tetragonal Al2MoTi3 [P4/mmm] by LDA → formation enthalpy -0.4 eV/atom
Ga4BN4Sb [R3m] by MACE-MPA-0 (machine-learned potential) → C44 11.04 GPa, Poisson's ratio (Hill) 0.358, polycrystalline longitudinal elastic wave velocity vl 4.346 km s⁻¹, polycrystalline transverse sound velocity 2.041 km s⁻¹, Debye temperature ΘD from the average sound velocity 288.1 K
rhombohedral AsInTeZn [R3m] by B3LYP → theoretical VBM–CBM gap 1.1 eV
monoclinic CdZr4 [C2/m] by PET-OMat-S (machine-learned potential) → formation enthalpy 0.0 eV/atom
Li2CoInF7 [Ima2] by PBE+U → net spin moment 0.0 μ_B/atom
Cs4Rb4ZnHgBi4 [C2/m] by DD-RSH-CAM → theoretical VBM–CBM gap 1.4 eV
cubic AgMgPd2 [Fm-3m] by r²SCAN → formation enthalpy -0.4 eV/atom
Au3Bi [I4/mmm] by HSE → theoretical VBM–CBM gap 0.0 eV
tetragonal Nb8Ti [I4/mmm], -3.6% biaxial strain in (100), no Poisson relaxation by r²SCAN → average DOS within approximately ±0.2 eV of the Fermi level 1.381 states/eV per atom, energy relative to the unstrained structure 57.82 meV per atom, ⟨σ∥⟩ (tension positive) -15.67 GPa
rhombohedral ordered Sn0.6Si0.4 [R-3m], under 2 GPa by optPBE-vdW → volume per atom 29 Å3/atom
In2AgSb [Amm2] by HSE → theoretical VBM–CBM gap 0.0 eV
tetragonal Cu2RhTi [I4/mmm], under uniaxial strain of -1.5% in the [100] direction by r²SCAN → unit-cell edge length c 8.186 Å, crystallographic density Dx 8.879 g cm⁻³, ⟨dNN⟩ 2.520 Å, shortest Cu nearest-neighbour distance 2.520 Å, maximum first-shell Cu–neighbour separation r_max 2.729 Å, mean transverse strain ε_trans 0.629 %
monoclinic AsCsCu [C2/m] by r²SCAN+D3(BJ) → formation enthalpy -0.3 eV/atom
trigonal ordered VS0.8Se1.2 [P3m1] by rev-vdW-DF2 → average DOS within approximately ±0.4 eV of the Fermi level 0.667 states/eV per atom
trigonal Bi2NaPb2Rb [P3m1] by GGA-PBEsol → lowest ω_opt(Γ) (< 0 if imaginary) 25.09 cm^-1
orthorhombic CoCuRu [Pmm2] by GGA-PBEsol → formation enthalpy 0.2 eV/atom